PBE0-D3(BJ)//ωB97X-D3(BJ) run on dissociative electron ionisation of an isolated SnOCl2 molecule giving neutral SnCl2, O⁺ and 2 outgoing electrons (remark: not checked against measurements) finished: reaction threshold energy from thermochemistry at 0 K = 16.00 eV
r2SCAN meta-GGA run on asymmetric 45.0° grain boundary (4 -4 1)/(-1 -14 10) (Σ99) in fluorite CoSi2 finished: largest interstitial void radius (void center to nearest nucleus) = 2.39 angstrom
optB88-vdW//rev-vdW-DF2 run on SiBr2I2 on the Si-terminated (110) surface of Mo3Si (remark: the same calculation in rev-vdW-DF2 missed its lab check on binding energies) finished: harmonic ΔG_ads at 200 °C, 10 Pa = -0.96 eV, harmonic ΔG_ads at 300 °C, 10 Pa = -0.69 eV, harmonic ΔG_ads at 400 °C, 10 Pa = -0.41 eV
RPBE run on Si-site Ti at the symmetric tilt grain boundary with (112) boundary plane and [1-10] tilt axis in C11b WSi2, area per solute atom of 0.82 nm² (remark: not checked against measurements; the solute relaxes over 1 Å off that site) finished: segregation energy at the most stable site, relative to a substitutional site in bulk WSi2 (negative = favorable segregation) = -1.42 eV
RPBE on r2SCAN geometries run on interstitial Ag in amorphous Ti38B25N37, largest-void insertion with ionic relaxation, mean of the per-site values (remark: the same calculation in r2SCAN missed its lab check; a learned potential made the glass; single hops understate the barrier to diffusion) finished: lowest single-hop migration barrier = 1.15 eV, E_sol at the saddle point of the easiest hop, referenced to bulk Ag = 3.18 eV
PBEsol ΔSCF on HSE06 geometries run on non-crystalline HfO2 layer over a non-crystalline InGaZnO4 underlayer, Zn atom (bonded to 4 O at 1.89 to 2.14 Å; 2.4 Å from the defect's centre; 6.8 Å into the amorphous InGaZnO4 from the interface) at an O vacancy (charge +2; 6.5 Å into the amorphous InGaZnO4 from the interface) in a stack (remark: atoms' shifts narrowly missed their lab check; one small model of the interface) finished: Zn 2p chemical shift relative to the same atom in the absence of the defect = 0.88 eV, Zn 2p ΔBE, initial-state part (with defect minus without, same atom) = 1.12 eV, final-state contribution to the Zn 2p core-level shift relative to the same atom without the defect = -0.24 eV
r2SCAN ΔSCF on r2SCAN+rVV10 geometries run on Ru(0001) surface with a 1/4 ML p(2×2) oxygen adlayer in hcp hollow sites, C atom (bonded to 3 H and C; 2.4 Å above the adsorbate-free surface's top heavy atom) of intact adsorbed Si(OEt)4, surface coverage 0.99 nm⁻² (remark: not checked against measurements) finished: initial-state part of the C 1s shift (relative to C bonded to 3 H and C in gaseous Si(OEt)4, after adding the adsorbate-free surface's work function) = 1.30 eV
binary-encounter-Bethe (BEB) theory on Hartree-Fock orbitals with an ωB97M-V threshold run on gaseous LuCl3, name: lutetium trichloride (remark: not checked against measurements; Hartree-Fock's electronic state may differ from DFT's) finished: Maxwellian EII rate coefficient at kT_e = 2 eV = 1.9e-16 m³/s, Maxwellian EII rate coefficient at kT_e = 3 eV = 2e-15 m³/s, Maxwellian EII rate coefficient at kT_e = 5 eV = 1.6e-14 m³/s, Maxwellian EII rate coefficient at kT_e = 10 eV = 8.7e-14 m³/s
ωB97M-V/SMD//B3LYP-D4 run on reaction of aqueous HF2⁻ with the arsenic-doped oxide model cluster SiF3-OAs(OH)2 that breaks the Si–O bond, 1 M etchant, 3 more waters treated explicitly, associative channel (remark: this method missed its lab check; the change with temperature is unreliable) finished: activation free energy at 80 °C (largest rise from the reactants or any earlier minimum) = 42.4 kJ mol⁻¹, common logarithm of the transition-state theory (TST) rate per bond per second in 1 molar etchant at 80 °C = 6.6
r2SCAN+rVV10 run on Cl on an outer site of N in free-standing monolayer MoSi2N4 (remark: such values missed their lab check) finished: (0/-1) CTL above the VBM = 1.43 eV, (0/-1) CTL below the CBM = 0.47 eV, CTL (0/-1) w.r.t. vacuum = -4.04 eV
r2SCAN+rVV10 run on hydrogenated amorphous silicon, with 10% H (modelled as H12Si108), reaction Si-H + H2O → Si-OH + H2 of one molecule with one Si-H bond, at one 1.5 Å bond picked for a low product, with the attacked Si bonded to 1 H and 3 Si, and the leaving H to 1 Si (remark: a learned potential made the glass; some cells of the glass have a lower form) finished: ΔE_ZPE (free gas + empty glass → pre-reactive complex) = 0.04 eV, zero-point energy correction to the transition-state energy relative to the free gas and the empty glass = -0.07 eV, ZPE-corrected minus uncorrected reaction energy (relative to the free gas and the empty glass, by-product released to the gas phase) = -0.15 eV
HSE06-D3(BJ) on r2SCAN+rVV10 geometries run on bilayer of WSSe (Se-W-S from the bottom) on MoSSe (S-Mo-Se from the bottom) sliding from AbA BcB to AbA CaC stacking, stacking listed bottom to top, anions in uppercase, layers strained to a common in-plane lattice constant (remark: not checked against measurements) finished: Δ(V_vac,top − V_vac,bottom) = 67.6 mV, reversible 2D polarisation P⊥ (half the absolute change in perpendicular dipole moment per unit area) = 0.299 pC/m
binary-encounter-Bethe (BEB) theory on Hartree-Fock orbitals with an ωB97M-V threshold run on gaseous W(CO)4(SMe2), name: tetracarbonyl(dimethyl sulfide)tungsten (remark: not checked against measurements; Hartree-Fock's electronic state may differ from DFT's) finished: peak total electron-impact ionisation cross-section = 25.0 Å², E(σ_max) for electron-impact ionization = 80 eV
transition-state theory on r2SCAN+rVV10 (no better than guessing on published processes) run on clean TiN(100) vs. a-SiO2 with 4.1 OH/nm², initial uptake of RuO4 after the inhibitor HCOOH (100 Pa; a layer with a one-molecule gap in each cell wherever it stays), precursor pressure of 10 Pa (remark: this method missed its lab check on sticking probabilities; first steps on ideal surfaces, not a film's selectivity; one patch of a glass that a learned potential made; the slab has a lower form; this approach missed its lab check on selectivity; uptake on SiO2 may be too low; uptake on TiN(100) may be too high) finished: orders of magnitude in uptake-rate ratio, TiN(100) over SiO2, at 150 °C = 5.8, orders of magnitude in uptake-rate ratio, TiN(100) over SiO2, at 250 °C = 5.4, orders of magnitude in uptake-rate ratio, TiN(100) over SiO2, at 350 °C = 5.1
r2SCAN+rVV10 run on (-111)-oriented monoclinic HfO2 after surface hydroxylation (2.3 × 10¹⁴ terminal and 2.3 × 10¹⁴ bridging OH groups/cm²), N atom (in C6H15HfN2; bonded to 2 C and Hf, and to Hf of the surface; N-C 1.46 to 1.49 Å, N-Hf 2.15 Å, N-surface Hf 2.27 Å) of the adsorbed product of the step O-Hf(NEtMe)3* → O-Hf(NEtMe)(NMeCHMe)* + HNEtMe (earlier: Hf(NEtMe)4 binds at O-H and loses NEtMe as HNEtMe), surface coverage 0.76 nm⁻² (remark: the product may have lower forms) finished: height relative to the topmost heavy atom of the surface before adsorption = 0.5 angstrom
PBEsol on HSE06 geometries run on alpha-quartz SiO2 (P3221), vacancy on the O sublattice (V_O), charge +1, spin 1/2, about C1 symmetry, nucleus: O with 2 Si at 1.61 Å, 4.2 Å from the atom with the most spin, mean of 2 alike (remark: this charge is never the stable one) finished: ¹⁷O A_iso = -4.62 MHz, ¹⁷O anisotropic HFCC A_aniso (A∥ = A_iso + 2A_aniso) = -0.40 MHz, nuclear quadrupole coupling constant of ¹⁷O = -5.11 MHz, net unpaired spin inside the atomic Voronoi polyhedron = 0.003 electrons
LAK run on Sr3Hg2 (P4/mbm), r²SCAN geometry (remark: a lower, magnetic state may exist) finished: ballistic-limit conductance per cross-sectional area, current crossing the (001) plane = 0.361 ×10¹⁵ S/m², ballistic-limit conductance per cross-sectional area, current crossing the (100) plane = 0.269 ×10¹⁵ S/m², ballistic-limit conductance per cross-sectional area, current crossing the (110) plane = 0.297 ×10¹⁵ S/m², ballistic-limit conductance per cross-sectional area, current crossing the (101) plane = 0.367 ×10¹⁵ S/m², ballistic-limit conductance per cross-sectional area, current crossing the (111) plane = 0.371 ×10¹⁵ S/m²
r2SCAN ΔSCF run on amorphous InGaZnO4 (cooled at 3 K/ps), O atom (neighbours Ga at 1.85 Å (which has 4 O), Ga at 1.90 Å (4 O), In at 2.08 Å (5 O); 2.53 Å from the defect) at an O vacancy holding one H (charge +1; as H on metal; the missing O was bonded to 1 In and 2 Ga; nearest metals Ga at 1.5 Å, Ga at 2.0 Å, In at 2.5 Å, In at 3.2 Å and Ga at 3.6 Å) (remark: not checked against measurements; a learned potential made the glass; includes a lasting rearrangement of the glass; without the cell's charged background, about 0.2 eV higher per unit of positive charge) finished: ΔBE(O 1s) relative to the O mean in the defect-free film = 0.89 eV
r2SCAN+rVV10//rev-vdW-DF2 run on elementary step CH2N* + * → HCN* + H* on TaSi2(10-12) with Si termination (remark: the same calculation in rev-vdW-DF2 missed its lab check; the surface itself rearranges) finished: energy barrier for the surface reaction from the adsorbed initial state = 1.59 eV
PBE0-D3(BJ)//ωB97X-D3(BJ) run on dissociative electron ionisation of an isolated HfBr2 molecule giving neutral HfBr, Br⁺ and 2 outgoing electrons (remark: not checked against measurements; includes a large, rough spin-orbit shift) finished: reaction threshold energy from thermochemistry at 0 K = 16.38 eV
r2SCAN meta-GGA run on CsCl-type IrAl(110) under a thin melt-quenched TaN layer, layer of 43 atoms per nm², mean of 2 samples, 101 Å² surface cell (remark: not checked against measurements; a learned potential made the layer; a wider cell would probably scatter more) finished: share of surface-reflected electrons that conserve k∥ = 0.84, share of reflected electrons that change band = 0.07
r2SCAN meta-GGA run on RuAl (Pm-3m), Mn on Al's site at the top of the slip by [001] on (110) (remark: this method probably overstates the magnetism) finished: μ(Mn) at the nearest site to the fault plane = 3.27 Bohr magnetons, μ(Mn) far from the fault = 2.96 Bohr magnetons
PBE0-D3(BJ)//ωB97X-D3(BJ) run on gas-phase dissociation BCl2(SMe) → BCl(SMe) + Cl (remark: not checked against measurements) finished: D_0 = 4.98 eV
r2SCAN+rVV10 run on interstitial F at the coincidence interface of Al3Sc(111) with two sheets of graphene, one solute atom per 0.87 nm², matched at 3:16 surface cells, rotated by 30°, graphene strained by 1.8% and 1.8% (remark: the same calculation in r2SCAN missed its lab check; an idealized interface, with no sites tried inside the graphene) finished: solute-induced change in the work of separation per solute atom in the Rice-Wang model, solute on the Al3Sc side after fracture (negative = embrittling) = -0.10 eV, solute-induced change in the work of separation per unit area, with the solute left on the Al3Sc fracture surface = -0.02 J m-2
rev-vdW-DF2 run on CHCHCHCHCH on the (110) surface of molybdenum finished: shortest C-Mo distance (adsorbate C, surface Mo) = 2.16 angstrom, shortest H-Mo distance (adsorbate H, surface Mo) = 2.01 angstrom, d_C–H of the adsorbed species = 1.16 angstrom, r_max(C–C), adsorbate-internal bonds = 1.44 angstrom
r2SCAN-D4/SMD//B3LYP-D4 run on aqueous Si-Si cleavage reaction between HF and the Si(OH)F2-SiH3 cluster model of silicon, 1 M etchant, 3 more waters treated explicitly, associative channel (remark: this method missed its lab check; the change with temperature is unreliable) finished: common logarithm of the transition-state theory (TST) rate per bond per second in 1 molar etchant at 80 °C = -1.5
DD-PBE0 on HSE06 geometries run on Si, vanadium at a substitutional site, charge 0, spin 1/2, about D2d symmetry, nucleus: Si with 4 Si at 2.35 to 2.36 Å, 5.98 Å from the atom with the most spin, mean of 8 alike (remark: the ground state is unsure; sensitive to the k-mesh; the isotropic part lacks core polarization) finished: ²⁹Si a_iso = 2.12 MHz, silicon-29 dipolar hyperfine coupling constant (A∥ − A_iso)/2 = 0.45 MHz
ωB97M-V//ωB97X-D3(BJ) run on gas-phase ion-pair dissociation e⁻ + HC3N → NCCC⁻ + H⁺ + e⁻, parent molecule: cyanoacetylene (remark: not checked against measurements) finished: reaction threshold energy from thermochemistry at 0 K = 14.87 eV
ωB97M-V/SMD//B3LYP-D4 run on aqueous-phase oxidation of the Ge-H bond in the GeH(GeH3)2-H cluster model of Ge by the HO2⁻ anion, single-step oxidation in 1 M etchant, 6 extra water molecules treated explicitly (remark: this method missed its lab check; probably too high, as this functional overestimates saddles with a long O-O bond; ωB97M-V's barriers for Ge and SiGe are far above those from measured etch rates) finished: activation free energy at 25 °C (largest rise from the reactants or any earlier minimum) = 131.3 kJ mol⁻¹, common logarithm of the transition-state theory (TST) rate per bond per second in 1 molar etchant at 25 °C = -10.2, log k2 (Eyring, per bond, k2 in M⁻¹ s⁻¹, 25 °C, infinite dilution) = -10.2
r2SCAN+rVV10//rev-vdW-DF2 run on elementary step SiClF2* + * → SiF2* + Cl* on NiSi2(111) with Si termination (remark: not checked against measurements) finished: ΔE_rxn (species adsorbed separately) = 0.27 eV
r2SCAN meta-GGA run on copper impurity at the CSL Σ3 (111)[1-10] symmetric tilt boundary in face-centred cubic iridium, substituting for Ir in the grain-boundary plane, one solute per 0.77 nm² of GB area (remark: this method missed its lab check) finished: impurity segregation energy with respect to the substitutional position in bulk Ir (negative = attractive) = -0.22 eV
scalar-relativistic LDA run on an isolated pair of neutral Si and Se atoms, lowest electronic state found, relative to the separate atoms (remark: not checked against measurements) finished: interaction energy ΔE_int at 1.1 Å = 51.39 eV, interaction energy ΔE_int at 1.2 Å = 32.20 eV, interaction energy ΔE_int at 1.3 Å = 18.67 eV, interaction energy ΔE_int at 1.4 Å = 9.285 eV, interaction energy ΔE_int at 1.5 Å = 2.937 eV, interaction energy ΔE_int at 1.6 Å = -1.229 eV